DFT results

[r2SCAN+rVV10 on r2SCAN geometries] ruthenium (Ru) [P6₃/mmc], decohesion at a (0001) layer of titanium atoms substituting for ruthenium, 1 Ti per 4 primitive in-plane unit cells (planar density 3.95 × 10¹⁴ cm⁻²), electrically neutral cell, fracture plane between layers initially 2.13 Å apart (remark: not checked against measurements): change in unrelaxed cleavage energy per Ti atom with respect to the pristine crystal = -0.26 eV, maximum traction under rigid separation (estimated at the r2SCAN peak-traction opening) = 40.1 GPa, relative change in peak traction compared with the pure crystal, estimated at the r2SCAN peak opening = -4.6 %